compound	symmetry	case	functional	remark	result
trigonal ZrTaS$_{2}$Te$_{2}$	P3m1	neutral Te vacancy (next to 3 Ta), 24-atom cell	MGGAC	-	DOS within ~0.4 eV of E$_{F}$ 0.343 states/eV per atom
monoclinic Sb$_{2}$AsS$_{2}$	C2/m	Ga-for-As substitution, 16.7% Ga	PBE0	-	computed largest E$_{g}$ near the Fermi energy 1.595 eV; computed occupied-unoccupied gap 1.595 eV
monoclinic MnFeSi$_{2}$(100) slab	P2$_{1}$	13.3 Å film	vdW-DF2	doubtful: it includes the strain energy of another functional's geometry	specific surface energy 1.5 J/m²
tetragonal KCdAs(100) slab	P4/nmm	6.8 Å film	DFT (PBEsol)	-	electron affinity χ 3.2 eV